DFT results

According to r2SCAN meta-GGA, stannite Cu2GeHgS4 (I-42m) (biaxially strained by +2.25% in the (001) plane, cell otherwise fixed) has an elastic strain energy of 10.03 meV per atom and an average in-plane stress (tensile positive) of 3.407 GPa.